Simulation summary

Within r2SCAN meta-GGA, UMnIrSn [F-43m] is found to have a highest magnetic moment on any atom of 3.90 μ_B, a magnetic polarization J of 0.28 T, an absolute value of the spin polarization at E_F of 49 % and an E(lowest non-FM order) − E(FM) of -284 meV per magnetic atom.
Within r2SCAN+U+rVV10, ReFeF7 [P1] is found to have a volume per atom of 12.0 Å³/atom.